Formula, Symmetry, Functional, Result
Au2Ca2Ba, Cmc21, DFT-r2SCAN, elastic constant (C11) 42.6 GPa; elastic constant (C12) 33.1 GPa; elastic constant (C13) 22.8 GPa; elastic constant (C22) 51.2 GPa; elastic constant (C23) 22.3 GPa; elastic constant (C33) 32.2 GPa
Mg4YBa3, P4/mmm, DFT-r2SCAN, width of hyperbolic range 0.00 eV; mean interband ε2 from 800 to 2500 nm 29
AuRhV6, Pm-3, DFT-r2SCAN, "electrons per atom (filled shells, V 3d) 4.0; band centre from the Fermi level (filled shells, V 3d) -1.69 eV; electrons per atom (filled shells, Rh 4d) 8.2; band centre from the Fermi level (filled shells, Rh 4d) -3.60 eV; electrons per atom (filled shells, Au 5d) 9.4; band centre from the Fermi level (filled shells, Au 5d) -6.24 eV"
IrCs3Cl7, P4/mbm, r2SCAN+rVV10, volume 31.2 Å³ per atom
RuMoMg2, P4mm, DFT-r2SCAN, interband ε2 (3 eV) 24; interband ε2 (5 eV) 10
IrRh3Sr2, R-3m, DFT-r2SCAN, field gradient Vzz (Sr) 1.01 ×10²¹ V/m²; field gradient's asymmetry (Sr) 0.00; quadrupole coupling size (Sr) 7.43 MHz; highest NQR line (Sr) 1.24 MHz; field gradient Vzz (Rh) -4.04 ×10²¹ V/m²; field gradient's asymmetry (Rh) 0.26
YFrSe2, R-3m, r2SCAN+rVV10, field gradient Vzz (Fr) -39.0 ×10²¹ V/m²; field gradient's asymmetry (Fr) 0.00; field gradient Vzz (Y) 1.60 ×10²¹ V/m²; field gradient's asymmetry (Y) 0.00; field gradient Vzz (Se) -0.35 ×10²¹ V/m²; field gradient's asymmetry (Se) 0.00
PbBa2, Pnma, DFT-r2SCAN, electron effective mass 0.31 electron masses